First-principles data

| crystal | system | functional | remark | result |
|---|---|---|---|---|
| InN:Te (P6_3mc, N_Te = 4.5×10²⁰ cm⁻³, substitutional on 1.39% of the N sublattice) | periodically doped with neutral impurities, r2SCAN cell parameters from before doping, excluding SOC | LAK on r2SCAN geometries | the same calculation in HSE06 missed its lab check | rise of the absorption edge (undoped host with as many electrons in rigid bands) 1.280 eV; optical effective mass (undoped host with as many electrons in rigid bands) 0.325 m_e; unscreened plasma energy (undoped host with as many electrons in rigid bands) 1.37 eV |
| InSb (F-43m) with Si replacing 1.56% of the In atoms (2.3×10²⁰ cm⁻³) | ordered neutral dopants, r2SCAN+rVV10 lattice parameters of the pristine host, spin-orbit coupling neglected | LAK on r2SCAN geometries | the same calculation in HSE06 missed its lab check | rise of the absorption edge (undoped host with as many electrons in rigid bands) 0.809 eV; optical effective mass (undoped host with as many electrons in rigid bands) 0.165 m_e; unscreened plasma energy (undoped host with as many electrons in rigid bands) 1.37 eV |
| CdTe (F-43m) with Cu replacing 6.25% of the Cd atoms (9.0×10²⁰ cm⁻³) | ordered neutral dopants, r2SCAN+rVV10 lattice parameters of the pristine host, spin-orbit coupling neglected | HSE06 on r2SCAN geometries | this method missed its lab check | rise of the absorption edge (undoped host with as many holes in rigid bands) 0.392 eV; optical effective mass (undoped host with as many holes in rigid bands) 0.616 m_e; unscreened plasma energy (undoped host with as many holes in rigid bands) 1.42 eV |
| ZnSe (F-43m) with Li replacing 3.12% of the Zn atoms (6.9×10²⁰ cm⁻³) | periodically doped with neutral impurities, r2SCAN cell parameters from before doping, excluding SOC | TASK on r2SCAN geometries | the same calculation in HSE06 missed its lab check | rise of the absorption edge (undoped host with as many holes in rigid bands) 0.273 eV; optical effective mass (undoped host with as many holes in rigid bands) 0.694 m_e; unscreened plasma energy (undoped host with as many holes in rigid bands) 1.17 eV |
| vanadium-doped germanium (Fd-3m) with a substitutional dopant concentration of 6.8×10²⁰ cm⁻³ (1.56 at.%) | periodic arrangement of neutral dopant atoms, undoped bulk r2SCAN cell dimensions, without spin-orbit coupling, E_CBM evaluated at L | HSE06 on r2SCAN geometries | this method missed its lab check | rise of the absorption edge (undoped host with as many holes in jellium) 0.576 eV; optical effective mass (undoped host with as many holes in jellium) 0.289 m_e; unscreened plasma energy (undoped host with as many holes in jellium) 1.80 eV |
| Zn2SnO4 (P4122) with Cl at 1.56% of the O positions and a dopant density of 7.7×10^20 cm^-3 | periodic array of neutral dopants, site beside 3 Zn and 1 Sn, at the undoped r2SCAN lattice, no spin-orbit coupling | r2SCAN | the same calculation in HSE06 missed its lab check | rise of the absorption edge (undoped host with as many electrons in rigid bands) 0.963 eV; optical effective mass (undoped host with as many electrons in rigid bands) 0.399 m_e; unscreened plasma energy (undoped host with as many electrons in rigid bands) 1.63 eV |
| heavily doped InGaZnO4 (R3m) in which 1.4×10²¹ germanium atoms per cm³ replace 11.1% of the zinc atoms | ordered uncharged dopants of point symmetry m, crystal with separate gallium and zinc layers, r2SCAN-optimized lattice of the undoped material, spin-orbit effects ignored | r2SCAN | the same calculation in HSE06 missed its lab check | rise of the absorption edge (undoped host with as many electrons in rigid bands) 1.882 eV; optical effective mass (undoped host with as many electrons in rigid bands) 0.639 m_e; unscreened plasma energy (undoped host with as many electrons in rigid bands) 2.42 eV |
| ZnO:La (P6_3mc, N_La = 5.9×10²⁰ cm⁻³, substitutional on 1.39% of the Zn sublattice) | periodically doped with neutral impurities, r2SCAN cell parameters from before doping, excluding SOC | r2SCAN | the same calculation in HSE06 missed its lab check | rise of the absorption edge (undoped host with as many electrons in rigid bands) 0.956 eV; optical effective mass (undoped host with as many electrons in rigid bands) 0.395 m_e; unscreened plasma energy (undoped host with as many electrons in rigid bands) 1.43 eV |